DFT results

compound; space group; system; method; remark; result
SrV₄O₁₀; P1̄, #2; -; r²SCAN+U; the magnetic order is undecided; "largest atomic moment 0.66 μB; magnetisation 0.12 T; lead of parallel spins over the best other order 0.0 meV per magnetic atom"
Si; -; temperature: 300; derived from AMSET without the carriers' screening of phonons (r²SCAN's bands fitted to HSE06's, with spin-orbit coupling), and from the phonons' Boltzmann equation (r²SCAN); -; peak figure of merit with holes at 600 K for the lattice scaled from 300 K 0.089